Calculated properties

Sr2SbS2 (space group P4/nmm) | r2SCAN+rVV10 | density: 4.23 g/cm3 | decomposition energy (negative if stable): 200 meV/atom | cohesive energy: 4.36 eV/atom | total density of states (TDOS) at E_F: 0.38 per eV per atom
SrBe2N2 (space group I4/mcm) | r²SCAN | density: 3.75 g/cm3 | decomposition energy (negative if stable): -122 meV/atom | cohesive energy: 5.02 eV/atom
TaWCN (space group P3m1) | r²SCAN | calculated band gap: 0.0 eV
FrRb11(OCN)12 (space group C2) | r2SCANh | cell volume per atom: 19 Å³/atom
V6Mo5Ru (space group Immm) | r²SCAN | density: 8.69 g/cm3 | decomposition energy (negative if stable): -1 meV/atom | cohesive energy: 5.41 eV/atom | total density of states (TDOS) at E_F: 0.55 per eV per atom
Sr3PbMn4O10 (space group Pmn21) | r2SCAN+U | shear modulus of elasticity: 75 GPa | Young modulus: 187 GPa
Bi2O3 (space group P21/m) | r2SCAN+D4 | magnetic moment per atom: 0.0 μB/atom
Ir23Ge3O3 (space group P-1) | r²SCAN | cell volume per atom: 14 Å³/atom
RbBa3Si4 (space group Pmmn) | r2SCAN+rVV10 | cell volume per atom: 32 Å³/atom
GdSc23Te12S24 (space group Pmm2) | r2SCAN+rVV10 | B_0: 56 GPa
Fe2W2MoO12 (space group Pbcn) | r2SCAN+U | site magnetic moment (max.): 4.04 Bohr magnetons | saturation magnetisation μ_0M_s: 0.00 T | energetic preference for ferromagnetism over the lowest-lying alternative ordering: -6 meV per magnetic atom
CuBS2 (space group I-42d), (102) surface | r2SCAN+rVV10 | surface energy: 0.7 J/m2
boron monoselenide (space group P6_3/mmc) | HSE06+D3 | magnetic moment per atom: 0.0 μB/atom
Mn3Zn3B (space group Fd-3m) | r²SCAN | heat of formation: -0.1 eV/atom
Sr3AlN3 (space group P2_1/c) | r2SCAN+rVV10 | density: 4.74 g/cm3 | decomposition energy (negative if stable): 93 meV/atom | cohesive energy: 4.41 eV/atom
Ba3NTe (space group P6_3/mmc), (11-20)-oriented surface | r²SCAN | surface energy: 0.1 J/m2
KSc3S5 (space group Pnma), start: r²SCAN | GW (G₀W₀@r2SCAN) | calculated band gap: 2.7 eV
Pd3Bi2S2 (space group I2_13) | r²SCAN | heat of formation: -0.4 eV/atom
KLaVO4 (space group P4/nmm) | HSE06 | calculated band gap: 2.9 eV
Sc6Ta5Re3N16 (space group Amm2), (001) surface | PBEsol | surface energy: 2.6 J/m2
ordered LaGa0.5Al0.5O3 (space group R-3) | r²SCAN | clamped-ion permittivity ε_∞ computed with the r2SCAN functional: 4.48
C40 TiSi2 (space group P6222), (10-11) surface | RPBE (remark: on (10−11), next to Si and Ti) | RPBE energy of H2 fragments coadsorbed on neighboring sites: 0.17 eV
SrPbW2O8 (space group I-4), point defect K_Sr | the study of a defect (r2SCAN, against HSE06's band edges) | ΔH_f of the defect at E_F = E_VBM + E_g/2 in its most favorable growth limit: -0.12 eV
K3GaSb2 (space group Ibam) | HSE06 | calculated smallest direct band-gap energy E_g,dir: 1.34 eV | calculated band gap with SOC: 1.14 eV